Simulation summary

At the r2SCAN+rVV10 level, Bi2Al4O9(001) with a NaCl(100) overlayer shows an interface separation energy of 0.372 J/m^2, a shortest interatomic distance across the interface of 2.38 Å and an interface dipole barrier of 0.168 eV.

According to r2SCAN+rVV10 with HSE06 band edges, PbI2 on MoSi2N4 has a conduction band step from MoSi2N4 to PbI2 of -0.676 eV.

According to r2SCAN+rVV10 with HSE06 band edges, SiSe2(110) on top of tetragonal BaTiO3(100) has a valence band step from BaTiO3 to SiSe2 of 0.954 eV and a conduction band step from BaTiO3 to SiSe2 of 0.326 eV.

At the r2SCAN+rVV10 with HSE06 band edges level, cubic SrZrO3(110) on top of Ca2Ta2O7(110) shows a valence band step from Ca2Ta2O7 to SrZrO3 of -0.486 eV and a conduction band step from Ca2Ta2O7 to SrZrO3 of 0.651 eV.

At the r2SCAN+rVV10 level, WC(10-10) with a W2B(211) overlayer shows an interface separation energy of 5.39 J/m^2, a shortest interatomic distance across the interface of 1.62 Å and a V_CPD of -0.537 eV.

At the r2SCAN+rVV10 with HSE06 band edges level, GeS(100) on top of TiO2(100) [P42/mnm], coincidence cell 2 shows a valence band step from TiO2 to GeS of 2.75 eV and a conduction band step from TiO2 to GeS of 1.06 eV.

At the r2SCAN+rVV10 level, I41/amd ScPO4(100) on Pnma Ca3AsN(110) shows an interface separation energy of 0.873 J/m^2, a shortest interatomic distance across the interface of 2.39 Å and an interface dipole barrier of 1.03 eV.

According to r2SCAN+rVV10 with HSE06 band edges, Ge(110) on top of Pb2ZrTiO6(110) [perovskite (100)], coincidence cell 3 has a valence band step from Pb2ZrTiO6 to Ge of 2.66 eV.

According to r2SCAN+rVV10, Fm-3m Pt(111) on Ama2 Sr2GeSe4(010) has a shortest interatomic distance across the interface of 2.39 Å and an interface dipole barrier of 2.60 eV.

At the r2SCAN+rVV10 level, P-3m1 La2O3(0001) on P4mm BaTiO3(100) shows an interface separation energy of 1.55 J/m^2, a shortest interatomic distance across the interface of 1.81 Å and an interface dipole barrier of -0.898 eV.

At the r2SCAN+rVV10 with HSE06 band edges level, ZrSe3(001) on top of hexagonal BN(0001) shows a valence band step from BN to ZrSe3 of 1.07 eV and a conduction band step from BN to ZrSe3 of -3.50 eV.

At the r2SCAN+rVV10 level, Ba2MgWO6(100) with a Cu(100) overlayer shows a shortest interatomic distance across the interface of 2.08 Å and an interface dipole barrier of 0.963 eV.